Simulation summary

VO2F in Pnma by derived from perturbation theory for the dielectric response (r²SCAN) -> maximum principal refractive index n_max 2.27, largest principal Born effective charge of V 6.34 e
TlAsTe2 in R-3m by derived from perturbation theory for the dielectric response (r²SCAN) -> maximum principal refractive index n_max 5.85, average Tl BEC 3.28 e
LiBiSe2 in I4_1/amd by derived from perturbation theory for the dielectric response (r²SCAN) -> maximum principal refractive index n_max 5.22, average Bi BEC 8.11 e
Cu2ZrSeI4 in I4 by derived from perturbation theory for the dielectric response (r²SCAN) -> maximum principal refractive index n_max 3.02, largest principal Born effective charge of Zr 8.92 e